Calculated properties

We ran PBEsol on SnHf<sub>5</sub>N<sub>8</sub> (space group F-43m, cubic) (remark: doubtful: two programs disagree under PBEsol) and found that its ε<sub>s</sub> is 53.1.
When Ta<sub>7</sub>YO<sub>19</sub> (space group P-6c2, hexagonal) (+1.5% (0001) biaxial strain) is calculated with PBEsol, the ε<sub>s</sub> is 45.2.